{"formula": "Mo", "sg": "Im-3m", "case": "Mn-C pair (Mn on Mo's site and interstitial C), 108-site supercell, 1.85 Å apart, sharing 4 host neighbours, C beside 5 Mo", "xc": "r2SCAN", "V_rel(pair) − ΣV_rel(isolated defects) [Å^3]": -2.7, "largest displacement among the host lattice atoms [Å]": 0.32, "q_Bader(Mn) [e]": 0.29, "closest Mn-Mo contact [Å]": 2.59, "off-centre shift of manganese relative to its lattice site [Å]": 0.39, "q_Bader(C) [e]": -1.48}
{"formula": "Si2H6 adsorbed on the Si-terminated (110) face of Mo3Si after preadsorption of 3.7 N(CH3)2 species per nm²", "case": "surface cell area 1.35 nm²", "xc": "RPBE//rev-vdW-DF2", "remark": "the same calculation in rev-vdW-DF2 missed its lab check on clean surfaces; the layer rearranges into a higher form than its reference, and a lower one may exist; an adsorbate has partly split; an adsorbed state may be short-lived; the search may have missed a lower arrangement of the layer", "ΔE_ads (negative for stable adsorption) [eV]": -0.39, "change in adsorbate binding energy from the clean surface (positive = weakened, negative = strengthened) [eV]": 0.43}
{"formula": "the reaction AlH(CH3)2Cl* → Al(CH3)2Cl* + H* on Al-terminated Al3Ta(110)", "xc": "harmonic transition-state theory on rev-vdW-DF2", "remark": "this method missed its lab check on barriers", "log10 kf(200 °C) in s⁻¹": 7.9, "log10 kf(300 °C) in s⁻¹": 8.5, "log10 kf(400 °C) in s⁻¹": 9.0, "log10 of the reverse reaction rate per site in s⁻¹ at unit coverages and 300 °C": 9.7}
{"formula": "Ti in place of Ru at the RuAl(110) / 3C-SiC(111) (Si-terminated) coincidence interface", "case": "solute coverage 1 atom per 1.64 nm², 13:20 coincidence cell, 16.1° rotation, SiC strained 0.8% and -1.3%", "xc": "r2SCAN", "remark": "not checked against measurements; an idealized interface, with no sites tried inside the SiC; the host has moments that may be an artifact", "solute segregation energy to the energetically preferred site from a substitutional site in bulk RuAl (negative if bound) [eV]": -0.39}
{"formula": "hexagonal lanthanum oxide", "sg": "P-3m1, no. 164", "case": "Hf on the La site complexed with a vacancy on the La sublattice (HfLa–VLa), charge -3, spin 1/2, about C1 symmetry, nucleus: La with 7 O at 2.33 to 2.75 Å, 6.8 Å from the atom with the most spin", "xc": "HSE06", "remark": "not fully relaxed; probably depends on the cell's size", "spin density integrated over the atom's Voronoi cell [electrons]": 0.004, "d-orbital spin population in the atom's PAW sphere [electrons]": 0.002, "Nf↑ − Nf↓ in the atom's PAW sphere [electrons]": 0.001}
{"formula": "GaN(0001) with 5.7 × 10¹⁴ HCl/cm² adsorbed on an initial termination of 75% Ga–OH and 25% Ga–H2O", "case": "reaction HCl(g) → HCl(surface, split or whole), 1.05 nm² surface cell", "xc": "RPBE//r²SCAN+rVV10", "remark": "not checked against measurements; a rebuilt layer, which a real surface needn't reach; the polar slab has an unscreened field; the starting surface has a lower form", "mean differential reaction energy over the coverage step from 3.8 per nm² to this coverage [eV]": -0.30}
{"formula": "atomically adsorbed iodine on O-covered RuAl(100) (Al-terminated, initial O coverage 13.0 per nm²)", "case": "surface cell area 1.07 nm²", "xc": "r²SCAN+rVV10//rev-vdW-DF2", "remark": "the same calculation in rev-vdW-DF2 missed its lab check on clean surfaces; the surface itself rearranges; the layer rearranges into a lower form than its reference; the layer has a lower arrangement that the search missed; may include a further rebuilding of the surface", "ΔE_ads (negative for stable adsorption) [eV]": -2.67}
{"formula": "diamond-cubic germanium", "case": "substitutional B complexed with an interstitial Li atom (B_Ge–Li_i), at the measured lattice, charge 0, atom: Li with 1 B at 2.29 Å and 9 Ge at 2.53 to 2.91 Å, part of the defect", "xc": "PBEsol ΔSCF on r²SCAN geometries", "remark": "such values missed their lab check, which had only other elements; one k-point can split like atoms by about 0.3 eV", "Li 1s binding energy minus that of interstitial lithium in charge state +1 [eV]": -0.45}
{"formula": "P substituting for Nb in amorphous Ni60Nb40", "case": "site average", "xc": "PBEsol on r²SCAN geometries", "remark": "not checked against measurements; a learned potential made the glass; some hops differ from the host atom's; only 1 site gave a value; sites were chosen for an easy hop of the host's atom", "attractive interaction energy with a neighbouring Nb vacancy (negative if repulsive) [eV]": 0.00}
{"formula": "a parallel bilayer of GaSe-type AlSe on HfSe2 midway between AbC AbbA and AbC BccB stacking", "case": "sites lettered from the bottom, anions in capitals, strained to a common lattice", "xc": "optB86b-vdW", "remark": "not checked against measurements", "electrostatic potential of the top vacuum region relative to the bottom one [mV]": 80.2}
{"formula": "fluorinated anatase TiO2(001), with 4.7 terminal F per nm²", "case": "recoil ejection of O from the surface, momentum imparted along the outward normal to O lying 0.91 Å below the uppermost atom and held to the surface by 2 O-Ti bonds, 1.28 nm² surface cell at 0 K", "xc": "r2SCAN", "mean d_O-Ti to the surface prior to the kick [Å]": 1.81, "net atomic charge from Bader analysis of the O atom about to be kicked [e]": -1.04, "average net atomic charge (Bader) per Ti atom bonded to it before the recoil is applied [e]": 2.25}
{"formula": "the gas-phase ligand exchange Zr(CH3)3Cl + Al(CH3)3 → Zr(CH3)4 + Al(CH3)2Cl", "xc": "collision-limit rate theory on ωB97M-V//ωB97X-D3(BJ)", "remark": "not checked against measurements; no saddle was found, and the real rate may be far lower", "log10 of an upper bound on the high-pressure-limit rate coefficient in cm³ molecule⁻¹ s⁻¹ at 100 °C": -14.9, "log10 of an upper bound on the high-pressure-limit rate coefficient in cm³ molecule⁻¹ s⁻¹ at 200 °C": -13.6, "log10 of an upper bound on the high-pressure-limit rate coefficient in cm³ molecule⁻¹ s⁻¹ at 300 °C": -12.7, "log10 of an upper bound on the high-pressure-limit rate coefficient in cm³ molecule⁻¹ s⁻¹ at 400 °C": -12.1}
{"formula": "crystalline InP (F-43m) containing 6.25 Sc_In impurities per hundred In sites (1.2×10²¹ cm⁻³)", "case": "regular array of uncharged dopant atoms, r2SCAN+rVV10-optimized cell of the undoped host, spin-orbit effects omitted", "xc": "HSE06 on r²SCAN geometries", "remark": "this method missed its lab check", "computed doping-induced band gap change between the host-like band edges [eV]": 0.290}
{"formula": "non-crystalline HfO2 confined between the (001) faces of two Ti3AlC electrodes", "case": "added O atom (bonded to 6 Ti at 2.06 to 2.15 Å; 2.0 Å into the electrode from the electrode's outer plane) at O on C's site (2.0 Å into the electrode from the electrode's outer plane) in a stack", "xc": "PBEsol ΔSCF on r²SCAN geometries", "remark": "atoms' shifts narrowly missed their lab check; one small model of the interface; the stack's own moments are left out; the shift's zero is unsure by a few tenths of an eV; includes this model's interface dipole", "O 1s core-level shift (CLS) referenced to the average binding energy 3 to 5.5 Å from the metal in amorphous HfO2 with the defect absent [eV]": 0.97, "O 1s ΔBE, initial-state part (ref. mean line 3–5.5 Å from the metal in defect-free a-HfO2) [eV]": 1.55, "final-state term of ΔEB(O 1s) relative to the mean EB at 3–5.5 Å from the metal in defect-free amorphous HfO2 [eV]": -0.58}
{"formula": "Mo3Al", "sg": "Pm-3n, no. 223", "case": "C_i migration", "xc": "PBEsol + harmonic transition-state theory on rescaled r²SCAN geometries and vibrations", "remark": "not checked against measurements", "log₁₀ D (D in m²/s) at 100 °C": -15.0, "log₁₀ D (D in m²/s) at 400 °C": -11.4, "log₁₀ D (D in m²/s) at 800 °C": -9.7, "effective activation energy of diffusivity, −kB d(ln D)/d(1/T), at 400 °C [eV]": 0.61, "log10 D0 (D0 in m²/s, T = 400 °C)": -6.9}
{"formula": "amorphous phase of In-Ga-Zn-O with 3:2:1 cation stoichiometry", "case": "In atom (neighbours O at 2.14, 2.18, 2.20, 2.21, 2.27 and 2.27 Å; nearest metal Ga at 2.99 Å), pristine, quenched model 7", "xc": "r2SCAN", "remark": "not checked against measurements; a learned potential made the glass", "ΔEB(In 1s, initial state) with respect to the pristine-film In average [eV]": -0.24}
{"formula": "isolated Ge adatom on Ti(0001)", "xc": "r²SCAN+rVV10", "remark": "not checked against measurements", "Ead, free-atom reference (negative for exothermic adsorption) [eV]": -4.735}
{"formula": "tetragonal (P42/nmc) HfO2 with Gd on 12.5% of the cation sites and compensating vacancies on 3.12% of the O sites", "case": "clamped to the polar phase's (001) plane at -2% biaxial strain, in its own lowest orientation, one quasi-random Hf28Gd4O62 cell", "xc": "r2SCAN", "remark": "the same calculation in r2SCAN+rVV10 missed its lab check; the tetragonal cell is distorted, and is tetragonal only on average", "ΔE relative to the polar Pca2_1 film [meV per formula unit]": -12.3}
{"formula": "ZrB2", "sg": "P6/mmm", "case": "Cl migration by the interstitial mechanism, in the slowest direction, within the (001) plane", "xc": "r²SCAN+rVV10 + harmonic transition-state theory on rescaled r²SCAN geometries and vibrations", "remark": "not checked against measurements; most of the impurity would be trapped at vacancies, so a measured diffusivity would be lower", "log₁₀ D (D in m²/s) at 100 °C": -22.2, "log₁₀ D (D in m²/s) at 400 °C": -15.4, "log₁₀ D (D in m²/s) at 800 °C": -12.3, "effective activation energy of diffusivity, −kB d(ln D)/d(1/T), at 400 °C [eV]": 1.13, "log10 D0 (D0 in m²/s, T = 400 °C)": -7.0}
{"formula": "Si dangling bond (backed by three O) with added H near the interface of SiO2 on Si0.5Ge0.5(001) strained to Si", "case": "d_int = 3.2 Å (in a-SiO2, from interface #2)", "xc": "HSE06", "remark": "one site in one model", "total spin magnetization in charge state 0 [μ_B]": 0.00}
{"formula": "clean AlN(000-1) with a 2×2 Al-adatom reconstruction", "case": "reaction C3H8(g) → CH(CH3)2* + H* (dissociative adsorption; CH(CH3)2 goes to the Al adatom and H to the N rest atom) at an adatom and the nearest rest atom (bare Al and bare N), 1.00 nm² surface cell", "xc": "r²SCAN+rVV10", "net charge of the reacting N atom from Bader analysis of the transition state [e]": -2.28, "net charge of the reacting Al atom from Bader analysis of the transition state [e]": 2.43, "net charge of the reacting C atom from Bader analysis of the transition state [e]": -0.36, "net charge of the reacting H atom from Bader analysis of the transition state [e]": 0.38}
{"formula": "(101)-oriented alpha-cristobalite SiO2 with a silanol number of 4.9 OH/nm2 (all single silanols)", "case": "reaction B-O-H* + ZnEt2 → B-O-ZnEt* + C2H6 (next cycle's ligand exchange; following O-H* + BCl3 → O-BCl2* + HCl and then O-BCl2* + H2O → O-BCl(OH)* + HCl and then O-BCl(OH)* + H2O → O-B(OH)2* + HCl; the grafted B is bonded to one O of the surface), 1.63 nm² supercell", "xc": "transition-state theory on HSE06-D3(BJ)//r²SCAN+rVV10", "remark": "r2SCAN+rVV10 missed its lab check on barriers", "base-10 logarithm of the forward reaction rate constant (s⁻¹) from the adsorbed complex at 300 °C": 6.8, "base-10 logarithm of the forward reaction rate constant (s⁻¹) from the adsorbed complex at 400 °C": 7.6}
{"formula": "a-InGaO (In:Ga = 3:1)", "case": "In atom (neighbours O at 2.00, 2.04, 2.10 and 2.14 Å; nearest metal Ga at 3.25 Å; 2.12 Å from the defect) at an O vacancy (charge +2; the missing O was bonded to 3 In and 1 Ga; nearest metals In at 2.1 Å, In at 2.2 Å, In at 2.6 Å, Ga at 2.6 Å and In at 3.6 Å)", "xc": "LAK on r²SCAN geometries", "remark": "such values missed their lab check, which had only other elements; a learned potential made the glass", "¹¹⁵In quadrupolar coupling constant C_Q [MHz]": -306, "EFG asymmetry parameter η": 0.49}
{"formula": "baddeleyite-type hafnium oxide", "case": "Ti on the Hf site complexed with an interstitial N atom (Ti_Hf–N_i), charge +1, atom: O with 1 N at 1.44 Å, 2 Hf at 2.15 to 2.39 Å and 1 Ti at 2.17 Å, 1.4 Å from the defect", "xc": "r2SCAN", "O Bader charge q (ground state) [e]": -0.89, "Δq_Bader(O) relative to the pristine bulk [e]": 0.40}
{"formula": "transition state of the gas-phase protolysis Al(N(CH3)2)3 + N2H4 → Al(N(CH3)2)2(NH2NH) + HN(CH3)2", "case": "singlet reaction channel", "xc": "ωB97X-D3(BJ)", "unsigned imaginary frequency νi [cm^-1]": 1394, "Hirshfeld partial charge summed over the first reactant's atoms [e]": -0.06}
{"formula": "vapor-phase ligand metathesis of ReF6 with SiCl4 giving ReClF5 and SiCl3F", "xc": "transition-state theory with Eckart tunneling on PBE0-D3(BJ)//ωB97X-D3(BJ)", "remark": "not checked against measurements; strong spin-orbit coupling is left out", "log10 k at 100 °C (high-pressure limit, k in cm³ molecule⁻¹ s⁻¹)": -32.7, "log10 k at 200 °C (high-pressure limit, k in cm³ molecule⁻¹ s⁻¹)": -28.9, "log10 k at 300 °C (high-pressure limit, k in cm³ molecule⁻¹ s⁻¹)": -26.5, "log10 k at 400 °C (high-pressure limit, k in cm³ molecule⁻¹ s⁻¹)": -24.7}
{"formula": "bixbyite indium oxide", "case": "Mg on the In site complexed with Zn on the In site (MgIn–ZnIn), defect charge 0, In site with CN = 6, host d(In–O) = 2.13–2.23 Å", "xc": "r2SCAN", "remark": "such values missed their lab check, which had only other elements", "initial-state ΔBE(In 3d) vs. defect-free crystal (single atom at r = 2.7 Å from defect center) [eV]": -0.24, "initial-state ΔBE(In 3d) vs. defect-free crystal (single atom at r = 3.0 Å from defect center) [eV]": -0.15, "initial-state ΔBE(In 3d) vs. defect-free crystal (single atom at r = 4.3 Å from defect center) [eV]": -0.22, "initial-state ΔBE(In 3d) vs. defect-free crystal (single atom at r = 4.4 Å from defect center) [eV]": -0.08}
{"formula": "pair of Pt(111) electrodes separated by amorphous Al2O3", "case": "O atom (bonded to 3 Al at 1.81 to 1.84 Å; 4.4 Å into the amorphous Al2O3 from the electrode's outer plane) in a stack", "xc": "r²SCAN ΔSCF", "remark": "atoms' shifts narrowly missed their lab check; one small model of the interface; the shift's zero is unsure by a few tenths of an eV", "ΔBE(O 1s) vs. the mean in amorphous Al2O3 at 3–5.5 Å from the metal [eV]": 0.43}
{"formula": "amorphous In-Ga-Zn oxide (In:Ga:Zn = 1:1:2)", "case": "H atom (neighbours Zn at 1.65 Å (which has 3 O), Ga at 1.73 Å (4 O); nearest O at 2.43 and 2.55 Å) at interstitial H (charge -1; as H on metal; nearest metals Zn at 1.6 Å, Ga at 1.7 Å, Ga at 3.5 Å, In at 3.5 Å and In at 3.6 Å)", "xc": "LAK on r²SCAN geometries", "remark": "such values missed their lab check, which had only other elements; a learned potential made the glass; usually not the lowest form at this charge", "²H quadrupole coupling constant C_Q [MHz]": 0.087, "EFG asymmetry parameter η": 0.12}
{"formula": "AlSb", "sg": "F-43m", "case": "Mg on Al's site at the Al core of the 30° Shockley partial, Burgers vector 1/6⟨112⟩, line along ⟨110⟩, glide plane (111), core structure: glide set, with its core atoms paired along the line, one defect per 17.5 Å of line", "xc": "HSE06 on r²SCAN geometries", "remark": "not checked against measurements; includes the potential of a charged line, which depends on the cell", "core-site defect level (+1/-1) above bulk Ev [eV]": 0.66}
{"formula": "wurtzite AlN with In on 16.7% of the cation sites and La on 16.7% of the cation sites", "case": "stress-free, one quasi-random Al32In8La8N48 cell", "xc": "r²SCAN+rVV10", "remark": "this method missed its lab check", "basal-plane high-frequency permittivity ε∞,11, 3 ∥ c": 5.55, "high-frequency dielectric constant parallel to the c axis": 5.65}
{"formula": "the reaction N2H4* + I* → NH2NH* + HI* on Cu(111)", "xc": "harmonic transition-state theory on RPBE//rev-vdW-DF2", "remark": "the path's real top is probably higher; only an estimate, as no saddle converged", "log10 of the reverse reaction rate per site in s⁻¹ at unit coverages and 300 °C": 11.9}